Calculated properties

Task: estimate the B3LYP result for Zn2HfO4 (P4_122).
Answer: net magnetic moment 0.00 μB/atom

Task: estimate the HSE06 result for Cu2InGaO4 (P-3m1).
Answer: net magnetic moment 0.00 μB/atom

Q: What does r2SCAN+rVV10 give for Na7Cd5 (C2/m)?
A: The net magnetic moment is 0.00 μB/atom.

Q: What does r2SCAN+rVV10 give for Li2CaCeF8 (I-4)?
A: The net magnetic moment is 0.00 μB/atom.

Task: estimate the r2SCAN result for Ti3PtN (Cmcm).
Answer: net magnetic moment 0.00 μB/atom

Task: estimate the r2SCAN+rVV10 result for SnSi2S6 (C2/c).
Answer: net magnetic moment 0.00 μB/atom

Task: estimate the r2SCAN result for Mo5GaC2 (Immm).
Answer: net magnetic moment 0.00 μB/atom

Task: estimate the r2SCAN result for SrCoSi (P4/nmm).
Answer: net magnetic moment 0.00 μB/atom

Task: estimate the r2SCAN+rVV10 result for CuHg2InSe4 (Cm).
Answer: net magnetic moment 0.00 μB/atom

Q: What does r2SCAN+D4 give for beta-As2Te3 (R-3m)?
A: The net magnetic moment is 0.00 μB/atom.

Q: What does r2SCANh give for Sr6Y2Al4O15 (C2)?
A: The net magnetic moment is 0.00 μB/atom.

Q: What does r2SCAN give for SrCo2Ga3 (P6/mmm)?
A: The net magnetic moment is 0.00 μB/atom.

Q: What does r2SCAN give for TbCoB (P4/nmm) (remark: 4f moments left out)?
A: The net magnetic moment is 0.00 μB/atom.

Task: estimate the r2SCAN+rVV10 result for Li2SrSiTe4 (I-42m).
Answer: net magnetic moment 0.00 μB/atom

Q: What does r2SCAN+rVV10 give for La4Sn2I3 (P-3m1)?
A: The net magnetic moment is 0.00 μB/atom.

Q: What does r2SCAN give for ZnAlON (Pmn2_1)?
A: The net magnetic moment is 0.00 μB/atom.